DFT results

When Ca1 Co1 Cu2 (space group R3m) is calculated with PBEsol+SOC, the density of states within about 0.2 eV of the Fermi level is 1.100 states/eV per atom, the largest spin moment on one atom is 1.152 μB and the largest orbital moment on one atom, in size is 0.147 μB.

We ran mBEEF on Ag1 Pt1 Sb1 (space group F-43m) (using the CuPtSb cell parameters) and found that its density of states within about 0.2 eV of the Fermi level is 0.392 states/eV per atom and its mean Fermi velocity is 10.31 10⁵ m/s.

When Al2 Fe1 Ir2 Pd1 Ti2 (space group P-4m2) ((001) biaxial strain, ε = +2%) is calculated with r2SCAN+SOC, the density of states within about 0.2 eV of the Fermi level is 0.451 states/eV per atom, the largest spin moment on one atom is 1.578 μB and the largest orbital moment on one atom, in size is 0.013 μB.

We ran HSE06 on Mo3 Ta4 (space group R-3m) and found that its density of states within about 0.2 eV of the Fermi level is 0.661 states/eV per atom.

We ran PBEsol on Cu1 Sr2 (space group Fm-3m) (using the Sr2Rh cell parameters) (remark: doubtful: the average over energy may be far from the value at the Fermi level itself, and can even change the other way) and found that its density of states within about 0.2 eV of the Fermi level is 1.048 states/eV per atom.

When ZrTiZnGa (space group I-4m2) is calculated with HSE06, the density of states within about 0.2 eV of the Fermi level is 0.624 states/eV per atom and the mean Fermi velocity is 3.788 10⁵ m/s.

We ran LDA+SOC on SrAl (space group I4/mmm) and found that its density of states within about 0.2 eV of the Fermi level is 0.710 states/eV per atom.

We ran HSE06 on MgAg5 (space group P-62m) and found that its density of states within about 0.2 eV of the Fermi level is 0.252 states/eV per atom.